Relaxed structures from a DFT study of interstitial B near the interface of SiO2 on Si(001) (model 2)

They can include metastable forms and reference structures, such as a clean host or a free molecule. Learned potentials proposed many of the starting structures, and made any amorphous part.

A periodic cell (BH6O84Si167, charge -1), relaxed in HSE06:
258
Lattice="12.1738 0 0 0 12.1738 0 0.0833 -0.0539 29.9199" pbc="T T T"
H 12.088 8.144 0.061
Si 9.037 6.926 0.228
Si 7.018 10.729 0.553
Si 4.098 5.244 0.694
O 7.827 7.908 0.693
Si 0.927 0.389 0.84
O 8.592 5.551 0.948
Si 10.04 2.991 1.109
O 3.904 6.796 1.092
Si 11.138 7.731 1.107
H 3.511 1.217 1.184
Si 12.174 4.077 1.233
O 2.042 11.414 1.169
Si 4.9 1.741 1.254
Si 10.906 11.622 1.286
O 2.989 9.091 1.904
Si 7.307 8.831 1.964
Si 6.146 0.036 2.229
Si 1.127 2.324 2.305
Si 8.73 4.576 2.257
Si 4.738 3.748 2.387
Si 3.547 7.647 2.439
Si 9.919 1.133 2.498
Si 12.044 6.051 2.476
Si 10.991 9.632 2.483
Si 2.513 10.551 2.475
Si 5.589 8.003 3.534
Si 7.927 0.65 3.647
Si 6.737 4.264 3.554
Si 9.028 9.179 3.634
Si 4.353 11.485 3.632
Si 2.954 2.994 3.689
Si 1.792 6.663 3.708
Si 10.27 5.446 3.836
Si 0.635 10.205 3.841
Si 11.648 1.8 3.882
Si 6.136 6.123 4.909
Si 3.681 1.156 4.985
Si 7.311 2.469 5
Si 4.945 9.714 5.041
Si 8.493 10.988 5.026
Si 2.394 4.829 5.057
Si 9.639 7.341 5.052
Si 0.05 12.093 5.135
Si 10.976 3.642 5.164
Si 1.224 8.412 5.177
Si 4.297 5.474 6.311
Si 1.897 0.551 6.422
Si 5.493 1.823 6.358
Si 9.118 3.021 6.43
Si 7.864 6.698 6.416
Si 11.5 7.876 6.437
Si 3.106 9.079 6.409
Si 6.715 10.362 6.423
Si 10.335 11.533 6.407
Si 0.619 4.262 6.488
Si 4.897 3.659 7.715
Si 6.113 0.018 7.755
Si 9.743 1.184 7.769
Si 1.252 2.39 7.769
Si 8.519 4.864 7.762
Si 12.146 6.08 7.818
Si 3.692 7.263 7.752
Si 7.291 8.529 7.776
Si 10.934 9.721 7.777
Si 2.49 10.904 7.773
Si 7.939 0.584 9.14
Si 11.583 1.783 9.121
Si 3.075 3.037 9.096
Si 6.715 4.237 9.118
Si 1.838 6.71 9.114
Si 5.484 7.905 9.135
Si 9.116 9.119 9.137
Si 0.616 10.329 9.097
Si 4.307 11.553 9.111
Si 10.328 5.46 9.161
Si 2.454 4.869 10.441
Si 3.681 1.197 10.451
Si 7.319 2.4 10.49
Si 10.949 3.604 10.477
Si 6.145 6.084 10.462
Si 9.734 7.316 10.497
Si 1.221 8.538 10.483
Si 4.902 9.748 10.49
Si 8.538 10.938 10.518
Si 12.195 12.131 10.491
Si 1.865 0.586 11.822
Si 5.491 1.756 11.83
Si 0.613 4.264 11.784
Si 4.314 5.453 11.762
Si 3.045 9.19 11.814
Si 9.133 3.011 11.867
Si 7.935 6.723 11.873
Si 11.553 7.945 11.851
Si 6.726 10.317 11.882
Si 10.384 11.518 11.883
Si 3.752 7.334 13.028
Si 1.254 2.44 13.114
Si 4.935 3.62 13.117
Si 12.123 6.079 13.133
Si 9.731 1.161 13.221
Si 8.507 4.868 13.188
Si 6.043 12.106 13.244
Si 7.368 8.543 13.288
Si 10.999 9.73 13.327
Si 2.456 10.978 13.269
Si 1.893 6.712 14.249
Si 3.11 3.009 14.434
Si 11.615 1.84 14.469
Si 6.673 4.31 14.527
Si 5.508 7.828 14.507
Si 7.874 0.523 14.573
Si 10.311 5.476 14.559
Si 9.192 9.136 14.75
Si 0.669 10.39 14.702
Si 4.265 11.479 14.715
Si 2.498 4.933 15.592
Si 7.377 2.45 15.806
Si 10.977 3.632 15.845
Si 1.58 8.452 15.765
Si 3.68 1.272 15.921
Si 6.281 6.152 15.9
Si 12.183 0.161 15.994
Si 9.957 7.28 16.037
Si 4.902 9.541 16.039
Si 8.512 10.992 16.116
Si 0.649 4.551 16.939
Si 4.154 5.957 16.877
Si 12.098 7.527 16.997
Si 10.114 0.265 17.198
Si 5.565 1.98 17.179
Si 9.316 2.576 17.155
Si 1.808 0.968 17.317
Si 3.385 8.176 17.288
Si 6.712 10.021 17.434
O 0.245 6.02 17.581
B 9.158 7.079 17.921
O 5.302 3.326 18.042
O 7.856 6.997 18.223
H 2.165 12.038 18.241
O 5.987 0.867 18.284
O 12.144 8.518 18.325
Si 1.493 3.065 18.49
O 9.055 3.28 18.642
Si 4.278 4.438 18.622
O 3.054 8.336 18.912
O 9.976 7.322 18.992
Si 7.136 8.25 18.994
O 10.085 9.993 18.969
Si 5.971 11.589 18.969
O 2.917 3.64 19.052
Si 10.873 8.629 19.299
Si 10.495 11.536 19.308
O 4.489 11.328 19.579
O 5.869 7.546 19.716
O 0.494 2.97 19.77
O 12.041 11.65 19.838
O 4.956 5.016 19.978
H 7.978 8.795 20.077
Si 8.877 3.09 20.237
O 6.992 11.58 20.236
O 7.909 1.84 20.545
Si 2.953 8.214 20.525
O 9.585 12.005 20.563
Si 5.299 6.404 20.712
O 2.309 12.119 20.782
O 10.314 2.77 20.894
O 11.232 8.724 20.852
Si 3.636 11.197 20.936
Si 8.098 0.298 20.991
O 8.24 4.383 20.983
O 1.484 7.793 21.021
Si 0.734 12.071 21.146
Si 11.897 2.736 21.151
O 3.928 7.104 21.208
O 3.257 9.656 21.174
O 0.204 1.306 21.724
Si 0.075 7.885 21.77
O 6.341 5.976 21.889
O 11.634 6.399 21.869
O 4.518 11.654 22.207
O 12.218 3.848 22.263
Si 7.324 4.742 22.278
O 0.609 10.983 22.31
H 7.951 0.144 22.44
O 6.53 3.399 22.738
Si 11.952 5.265 22.957
O 0.1 8.629 23.215
O 8.225 5.169 23.565
Si 12.198 10.208 23.573
Si 4.58 -0.041 23.738
O 4.952 1.522 23.715
O 1.108 5.737 23.723
O 10.684 10.729 23.814
Si 6.067 2.613 24.073
O 10.782 5.258 24.053
O 3.138 11.886 24.426
Si 9.382 4.759 24.623
O 5.696 11.352 24.593
O 7.289 1.847 24.828
O 9.512 3.149 24.765
O 8.181 10.587 24.792
O 0.943 10.501 24.88
O 3.193 5.217 25.034
O 5.582 6.31 24.968
O 6.29 8.839 24.968
Si 9.691 11.07 25.041
O 5.412 3.698 25.061
O 9.605 0.51 25.238
Si 1.609 5.385 25.199
Si 6.694 10.354 25.349
Si 8.784 1.889 25.456
Si 4.702 5.061 25.499
Si 2.366 10.971 25.497
O 0.942 3.964 25.644
Si 6.005 7.563 25.893
O 3.275 9.697 25.903
O 9.14 5.445 26.074
O 1.23 6.609 26.194
O 10.28 10.173 26.247
O 2.891 2.436 26.534
Si 1.365 2.893 26.787
O 7.324 7.217 26.756
O 0.429 1.549 26.857
O 4.8 7.87 26.922
O 2.129 11.757 26.886
O 8.718 2.186 27.04
O 6.622 10.524 26.977
O 4.705 5.11 27.115
H 3.603 2.585 27.16
Si 8.233 5.998 27.293
Si 3.695 8.971 27.294
O 11.988 8.488 27.506
Si 1.054 7.411 27.589
Si 11.106 9.863 27.586
Si 0.886 0.215 27.69
O 7.271 4.778 27.773
O 2.389 8.271 27.933
O 11.995 11.19 27.86
O 5.401 2.878 28.102
O 1.183 3.67 28.174
Si 5.737 4.469 28.16
O 5.457 0.257 28.298
O 4.4 10.006 28.333
Si 5.805 10.835 28.37
O 9.28 0.141 28.533
O 9.107 6.563 28.538
Si 8.842 1.697 28.558
O 0.883 6.254 28.726
O 9.992 9.778 28.781
Si 5.827 1.636 29.067
O 1.261 0.709 29.186
O 7.42 1.77 29.312
Si 1.29 4.779 29.32
O 9.825 2.644 29.42
O 5.455 5.096 29.609
Si 9.385 11.079 29.613
O 2.844 4.752 29.814

A periodic cell (H6O84Si167), relaxed in r2SCAN:
257
Lattice="12.1738 0 0 0 12.1738 0 0.0833 -0.0539 29.9199" pbc="T T T"
H 12.137 8.196 0.069
Si 9.071 6.951 0.21
Si 6.994 10.741 0.554
Si 4.126 5.274 0.703
O 7.865 7.933 0.697
Si 0.958 0.385 0.78
O 8.626 5.572 0.934
Si 10.057 3.003 1.083
O 3.941 6.832 1.1
Si 11.176 7.757 1.098
H 3.531 1.241 1.187
Si 0.023 4.091 1.226
O 2.067 11.42 1.167
Si 10.914 11.634 1.238
Si 4.919 1.768 1.254
O 3.024 9.118 1.924
Si 7.331 8.852 1.967
Si 6.16 0.061 2.239
Si 8.754 4.596 2.245
Si 1.156 2.326 2.278
Si 4.757 3.774 2.397
Si 9.946 1.145 2.48
Si 12.078 6.071 2.469
Si 3.58 7.67 2.455
Si 11.017 9.662 2.474
Si 2.536 10.579 2.488
Si 6.763 4.292 3.558
Si 5.621 8.025 3.556
Si 9.059 9.208 3.642
Si 7.957 0.671 3.651
Si 2.97 3.015 3.693
Si 1.821 6.688 3.72
Si 4.374 11.517 3.655
Si 10.299 5.468 3.833
Si 11.678 1.811 3.871
Si 0.656 10.233 3.852
Si 6.17 6.147 4.93
Si 3.705 1.189 5.01
Si 7.343 2.494 5.01
Si 8.529 11.015 5.046
Si 2.424 4.854 5.071
Si 9.678 7.366 5.062
Si 4.978 9.745 5.062
Si 11.013 3.661 5.162
Si 1.258 8.445 5.194
Si 0.081 12.122 5.156
Si 4.329 5.503 6.332
Si 5.523 1.858 6.382
Si 9.157 3.047 6.441
Si 7.904 6.728 6.435
Si 3.14 9.116 6.441
Si 6.749 10.396 6.449
Si 10.372 11.563 6.441
Si 1.925 0.585 6.456
Si 0.649 4.29 6.504
Si 11.538 7.905 6.462
Si 4.93 3.695 7.749
Si 6.15 0.055 7.789
Si 9.779 1.221 7.804
Si 1.285 2.431 7.805
Si 8.564 4.892 7.782
Si 12.187 6.108 7.848
Si 3.731 7.294 7.781
Si 7.335 8.561 7.802
Si 10.98 9.748 7.816
Si 2.533 10.946 7.819
Si 3.107 3.083 9.142
Si 6.759 4.271 9.145
Si 7.974 0.627 9.182
Si 11.618 1.828 9.163
Si 10.367 5.491 9.194
Si 1.882 6.736 9.153
Si 5.527 7.939 9.166
Si 9.156 9.153 9.177
Si 0.665 10.357 9.151
Si 4.351 11.606 9.169
Si 0.071 0.002 10.529
Si 3.734 1.267 10.519
Si 7.365 2.451 10.541
Si 10.986 3.649 10.534
Si 2.486 4.908 10.51
Si 6.195 6.116 10.494
Si 9.776 7.344 10.537
Si 1.28 8.556 10.54
Si 4.949 9.781 10.532
Si 8.581 10.978 10.559
Si 4.377 5.479 11.81
Si 1.912 0.635 11.868
Si 5.55 1.837 11.916
Si 9.17 3.062 11.935
Si 0.634 4.315 11.867
Si 7.976 6.75 11.922
Si 11.595 7.974 11.893
Si 3.114 9.208 11.883
Si 6.765 10.365 11.931
Si 10.428 11.579 11.917
Si 3.822 7.332 13.102
Si 1.29 2.479 13.18
Si 4.992 3.702 13.244
Si 12.124 6.134 13.234
Si 6.087 -0.016 13.302
Si 9.776 1.21 13.28
Si 8.557 4.924 13.282
Si 7.438 8.584 13.327
Si 11.06 9.783 13.335
Si 2.514 11.022 13.308
Si 1.939 6.731 14.296
Si 11.649 1.895 14.544
Si 3.151 3.029 14.513
Si 7.917 0.56 14.63
Si 5.578 7.93 14.588
Si 6.78 4.322 14.694
Si 10.295 5.559 14.724
Si 0.714 10.445 14.717
Si 9.257 9.231 14.762
Si 4.308 11.527 14.774
Si 2.487 4.938 15.652
Si 1.726 8.541 15.735
Si 7.418 2.434 15.942
Si 10.99 3.68 15.946
Si 12.202 0.179 16.041
Si 3.694 1.289 16.006
Si 6.098 6.155 16.047
Si 10.128 7.51 16.132
Si 4.99 9.618 16.131
Si 8.549 11.029 16.164
Si 0.663 4.596 17.044
Si 0.109 7.604 16.955
Si 4.019 5.944 17.079
O 7.169 6.653 17.232
Si 10.149 0.27 17.258
Si 5.585 1.919 17.282
Si 9.367 2.579 17.271
Si 3.435 8.261 17.328
Si 1.801 0.964 17.38
Si 6.853 9.935 17.516
O 0.346 6.117 17.644
O 9.666 7.704 17.78
O 5.297 3.258 18.166
O 12.036 8.656 18.2
O 6.021 0.743 18.317
H 2.178 12.027 18.288
Si 7.134 7.715 18.504
Si 1.428 3.037 18.579
O 9.1 3.272 18.752
Si 4.234 4.328 18.761
O 3.011 8.523 18.895
Si 10.572 8.554 18.885
O 9.917 10.009 19.072
Si 6.038 11.478 19.062
O 2.877 3.528 19.163
Si 10.479 11.513 19.352
O 5.844 7.307 19.456
H 8.196 7.57 19.509
O 4.532 11.204 19.616
O 0.393 2.962 19.83
O 12.052 11.554 19.796
O 4.871 4.909 20.122
Si 8.855 3.101 20.346
O 7.04 11.543 20.339
O 10.81 8.017 20.384
Si 2.84 8.27 20.49
O 7.885 1.838 20.619
O 9.634 12.069 20.62
Si 5.244 6.387 20.659
O 1.311 7.864 20.807
O 2.317 12.109 20.763
O 8.155 4.404 21.012
Si 3.634 11.167 20.96
Si 8.131 0.303 21.076
O 10.268 2.82 21.075
O 3.869 7.147 21.074
Si 0.736 11.998 21.108
Si 11.863 2.676 21.252
O 3.165 9.653 21.252
Si 12.005 7.684 21.432
O 0.148 1.2 21.704
O 11.737 6.122 21.703
O 6.285 6.048 21.873
O 0.595 10.875 22.227
O 4.542 11.661 22.196
Si 7.235 4.786 22.305
O 0.123 3.683 22.427
H 8.008 0.151 22.526
O 6.42 3.448 22.765
O 11.873 8.549 22.815
Si 11.981 5.168 22.964
Si 12.079 10.052 23.407
O 8.149 5.205 23.585
O 1.081 5.749 23.748
Si 4.517 12.117 23.744
O 4.866 1.519 23.758
O 10.636 10.713 23.754
O 10.734 5.265 23.972
Si 5.999 2.613 24.094
O 3.037 11.774 24.316
Si 9.348 4.772 24.596
O 5.626 11.36 24.634
O 9.467 3.158 24.72
O 0.913 10.168 24.692
O 7.25 1.837 24.799
O 8.138 10.608 24.765
O 5.568 6.309 24.985
O 6.256 8.848 24.966
Si 9.662 11.07 24.998
O 5.377 3.684 25.124
O 3.174 5.216 25.06
O 9.588 0.515 25.195
Si 1.589 5.393 25.223
Si 8.753 1.892 25.421
Si 6.66 10.364 25.351
Si 2.261 10.811 25.357
Si 4.683 5.069 25.534
O 0.92 3.972 25.67
O 3.247 9.621 25.845
Si 5.996 7.572 25.903
O 9.155 5.456 26.058
O 1.21 6.632 26.199
O 10.26 10.168 26.201
O 2.859 2.347 26.527
O 7.335 7.237 26.744
O 1.943 11.642 26.704
Si 1.354 2.877 26.793
O 0.385 1.554 26.858
O 8.703 2.195 27.009
O 4.806 7.88 26.957
O 6.622 10.528 26.982
H 3.602 2.598 27.086
O 4.684 5.139 27.15
Si 8.245 6.014 27.277
Si 3.672 8.974 27.276
O 11.954 8.495 27.508
Si 0.835 0.18 27.63
Si 1.032 7.428 27.599
Si 11.05 9.859 27.568
O 7.276 4.795 27.756
O 2.366 8.291 27.944
O 11.9 11.206 27.88
O 5.4 2.903 28.097
O 1.236 3.657 28.188
Si 5.746 4.493 28.169
O 5.467 0.285 28.288
O 4.35 10.064 28.282
Si 5.779 10.855 28.357
O 9.247 0.145 28.505
Si 8.84 1.713 28.532
O 9.125 6.582 28.521
O 0.872 6.255 28.726
O 9.92 9.766 28.751
O 1.328 0.638 29.113
Si 5.835 1.665 29.062
O 7.43 1.817 29.309
Si 1.315 4.788 29.319
O 9.849 2.645 29.391
O 5.493 5.117 29.628
Si 9.352 11.084 29.59
O 2.871 4.793 29.815
